Computed values

| crystal | case | theory | remark | lower bound on the uptake rate on Mo(110) relative to that on SiOCH at 150 °C, as log10 | lower bound on the uptake rate on Mo(110) relative to that on SiOCH at 250 °C, as log10 | lower bound on the uptake rate on Mo(110) relative to that on SiOCH at 350 °C, as log10 | upper bound of log_10(r_Mo(110)/r_SiOCH), r = uptake rate, at 150 °C | upper bound of log_10(r_Mo(110)/r_SiOCH), r = uptake rate, at 250 °C | upper bound of log_10(r_Mo(110)/r_SiOCH), r = uptake rate, at 350 °C |
|---|---|---|---|---|---|---|---|---|---|
| bare Mo(110) versus methylated amorphous SiO2 (a model of SiOCH), with 2.8 Si-CH3 and 1.4 OH per nm² | initial uptake of bis(ethylcyclopentadienyl)ruthenium after the inhibitor aniline (100 Pa; a full layer wherever it stays), precursor at 10 Pa | transition-state theory on r2SCAN+rVV10 (no better than guessing on published processes) | this method missed its lab check on sticking probabilities; first steps on ideal surfaces, not a film's selectivity; one patch of a glass that a learned potential made; the limits are for a further step that takes 1 s or no time; the slab may have a lower form; this approach missed its lab check on selectivity; uptake on SiOCH is rough | -18.5 | -12.6 | -11.4 | -1.1 | -1.8 | -2.4 |